Relaxed structures from a DFT study of the gas-phase silylation ScCp2Cl + SiH4 → Sc(SiH3)CpCl + CpH

They can include metastable forms and fragments. Learned potentials proposed many of the starting structures.

A free molecule (5 C, 1 Cl, 8 H, 1 Sc and 1 Si atoms, singlet), relaxed in ωB97X-D3(BJ):
16
pbc="F F F"
Sc -0.656 0.348 0.879
C 0.435 1.984 -0.51
H 0.6 2.984 -0.106
C 1.322 0.88 -0.411
H 2.298 0.882 0.078
C 0.718 -0.233 -1.05
H 1.149 -1.229 -1.148
C -0.549 0.182 -1.534
H -1.267 -0.449 -2.061
C -0.724 1.551 -1.205
H -1.6 2.163 -1.426
Cl -1.97 1.507 2.372
Si -0.066 -2.208 1.474
H 1.42 -2.416 1.535
H -0.598 -2.812 2.736
H -0.512 -3.133 0.377

The products' complex (10 C, 1 Cl, 14 H, 1 Sc and 1 Si atoms, singlet), relaxed in ωB97X-D3(BJ):
27
pbc="F F F"
Sc -0.192 0.422 -0.472
C -0.059 -2.166 0.3
H -0.812 -2.55 0.988
C 1.127 -1.59 0.633
H 1.488 -1.399 1.644
C 1.87 -1.265 -0.602
H 2.855 -0.797 -0.634
C 1.137 -1.658 -1.675
H 1.406 -1.544 -2.726
C -0.122 -2.329 -1.197
H -0.079 -3.406 -1.447
C -0.208 2.798 -0.078
H -0.859 3.389 -0.722
C -0.575 2.199 1.154
H -1.54 2.29 1.652
C 0.544 1.474 1.635
H 0.574 0.899 2.561
C 1.602 1.632 0.705
H 2.606 1.218 0.8
C 1.136 2.447 -0.356
H 1.7 2.738 -1.243
Cl -0.847 0.71 -2.707
Si -2.527 -0.269 0.642
H -1.048 -1.952 -1.667
H -2.391 -0.558 2.115
H -3.191 -1.514 0.115
H -3.596 0.782 0.58
